DFT results

Ta3SiC in Cmcm by DFT-r2SCAN → volume 14.2 Å³ per atom